Computed values

| Crystal | Symmetry | System | Method | Distance between Be and its nearest neighbor P in the 0 charge state [Å] | Be dopant offset from the lattice site at q = 0 [Å] |
|---|---|---|---|---|---|
| InAl3P4 | P-43m | beryllium-for-aluminum substitution (Be_Al), alloy with ordered site occupancies | HSE06 | 2.23 | 0.01 |